DFT results

tetragonal TaV in P4/nmm, (2,2) superlattice by GGA-PBEsol → electrical resistivity at 300 K 28.1 micro-ohm cm
tetragonal PdCuGa2 in P4/mmm by AM05 → lowest q = 0 optical phonon frequency ν_opt (minus sign if imaginary) 80.90 cm⁻¹
trigonal InGaAl2P4 in P3m1 by PET-MAD-S 1.6 (machine-learned potential) → average volume per atom 21.7 Å³/atom
tetragonal MgZr2Si in P4/mmm, cell parameters taken from MgZr2Ga by DFT-LDA → density of states N(E) averaged over approximately E_F ± 0.2 eV 0.864 states/eV per atom, mean Fermi speed 3.663 10⁵ m/s
monoclinic Au4H4SeS3 in Cm by HSE06+D3(BJ) → calculated lowest direct band-gap energy E_dir 2.458 eV
orthorhombic Au2Cu in Immm, cell parameters taken from Au2Ag by PET-OMAD-S (machine-learned potential) (remark: without LO-TO splitting) → highest Γ-point phonon frequency 115 cm⁻¹
Sr2NbO4 in I4/mmm, at 20 GPa by HSE → density of states N(E) averaged over approximately E_F ± 0.2 eV 0.252 states/eV per atom
monoclinic Rb2AuCuSe2 in C2/m, uniaxially strained by +2% along [100], zero transverse strain by DD-r2SCANH → calculated band gap 3.10 eV
monoclinic KNO2 (potassium nitrite) in C2 by HSE (remark: doubtful) → m_e* 3.56 m₀
α-tungsten monocarbide, biaxial ε_∥ = -3%, (11-20) plane by GGA-PBEsol (remark: without LO-TO splitting) → highest Γ-point phonon frequency 683 cm⁻¹
Pd3CuNi2In6 in R-3 by OFR2 → average volume per atom 18.7 Å³/atom
rhombohedral BSe (boron monoselenide) in R-3m by HSE06+D3(BJ) → average volume per atom 15.4 Å³/atom
rhombohedral Ga4AlPAs4 in R3m by PET-OMat-S+D3(BJ) (machine-learned potential) → lowest q = 0 optical phonon frequency ν_opt (minus sign if imaginary) 42.70 cm⁻¹
YNiHgSn2 in I-4m2 by SOGGA → calculated band gap 0.00 eV
cubic MgIrAgAl in F-43m by rev-vdW-DF2 → formation energy per atom -0.42 eV per atom
AgGePSe in R3m by HSE (remark: without LO-TO splitting) → highest Γ-point phonon frequency 377 cm⁻¹
rhombohedral Sn5SSe2Te2 in R-3m by PET-OMat-S (machine-learned potential) → lowest q = 0 optical phonon frequency ν_opt (minus sign if imaginary) -47.25 cm⁻¹
TiVIr2O8 in Immm by TM → net magnetic moment μ 0.05 μ_B/atom
monoclinic CuInSb in P21/m by vdW-DF3-opt2 (remark: doubtful: it includes the strain energy of another functional's geometry) → formation energy per atom 0.07 eV per atom
rhombohedral Y2InO in R-3m by SevenNet-l3i5 (machine-learned potential) → formation energy per atom -1.48 eV per atom
monoclinic HgCN2 (mercuric cyanamide) in P21/c by r2SCAN+rVV10 → formation energy per atom 0.40 eV per atom [measured: HgCN2 (phase not stated): formation enthalpy 0.715 eV/atom (298 K)]
rhombohedral RbBrF2 in R-3m, biaxial ε_∥ = -1.5%, (0001) plane by vdW-DF-cx → average volume per atom 25.7 Å³/atom
triclinic P2Te2SeS in P-1 by r²SCAN → transverse sound velocity v_t of the polycrystalline aggregate 1.338 km/s, Debye temperature derived from elastic moduli 143.1 K
monoclinic Cs2LaBiSe4 in P2/m by SG4 → m_e* 0.32 m₀